- (101) face of α-cristobalite (SiO2) bearing 4.9 single silanols (≡Si–OH) per square nanometre, reaction Ga-O-H* + InMe3 → Ga-O-InMe2* + CH4 (next cycle's ligand exchange; following O-H* + GaMe3 → O-GaMe2* + CH4 and then O-GaMe2* + H2O → O-GaMe(OH)* + CH4 and then O-GaMe(OH)* + H2O → O-Ga(OH)2* + CH4; the grafted Ga is bonded to one O and one OH of the surface), 1.63 nm² surface cell: r2SCAN+rVV10 (remark: the reference surface relaxed to a lower form; the starting fragment isn't quite the equation's) zero-point correction to the activation barrier (from the adsorbed state) -0.11 eV, zero-point correction to the transition-state energy (relative to the separated reactants) -0.06 eV, zero-point correction to the adsorption energy before reaction 0.04 eV, zero-point correction to the reaction energy (from the separated reactants to the separated products) 0.03 eV